Calculations on a (10-10) slab of hexagonal Bi2ZnLa6 (#189) (22.4 Å film) with HSE06 yield an electronic DOS in a window of about ±0.2 eV centered on the Fermi energy of 1.165 states/eV per atom.
With PBEsol, we obtain for a P substitutional on S (PS) in orthorhombic Y2S2Se (#71) (1 in 14) a total spin moment per cell of 1 μB and a largest atomic spin magnetic moment of 0.418 μB.